Q: What does MS2 give for In3Sb3SeTe8 in Cm (remark: doubtful: it includes the strain energy of another functional's geometry)?
A: The ΔH_f is -0.21 eV/atom.

Task: estimate the GGA-PBE result for L1₁-ordered PtCu.
Answer: ΔH_f -0.16 eV/atom

Task: estimate the r2SCAN+rVV10 result for triclinic Ga4ScAl3O12 in P1.
Answer: ΔH_f -2.79 eV/atom

Q: What does SCAN give for orthorhombic Zr5ScGaTe2 in Amm2 (remark: doubtful: it includes the strain energy of another functional's geometry)?
A: The ΔH_f is -0.74 eV/atom.

Q: What does GGA-PBEsol give for rhombohedral ScFeCl6 in R3 (remark: doubtful: it includes the strain energy of another functional's geometry)?
A: The ΔH_f is -1.47 eV/atom.

Task: estimate the LDA result for monoclinic Y2Sc2AlN5 in Cm (remark: doubtful: it includes the strain energy of another functional's geometry).
Answer: ΔH_f -1.92 eV/atom

Q: What does GGA-PBEsol give for cubic BAs in F-43m?
A: The ΔH_f is -0.03 eV/atom.

Task: estimate the PET-MAD-S 1.6 (machine-learned potential) result for tetragonal Ag3Br2I in I4/mmm.
Answer: ΔH_f -0.48 eV/atom

Q: What does GGA-PBEsol give for orthorhombic Mg2LaNi in Cmcm?
A: The ΔH_f is -0.21 eV/atom.

Q: What does GGA-PBEsol give for orthorhombic PtFeCo5Ni in Immm?
A: The ΔH_f is -0.01 eV/atom.

Task: estimate the GGA-PBEsol result for TiSi2-type titanium digermanide.
Answer: ΔH_f -0.53 eV/atom

In experiments on CdGeAs2 (I-42d), the formation enthalpy is -64.8 kJ/mol, or -0.168 eV/atom.
Q: What does PET-MAD-S 1.6 (machine-learned potential) give for chalcopyrite cadmium germanium arsenide?
A: The ΔH_f is -0.15 eV/atom.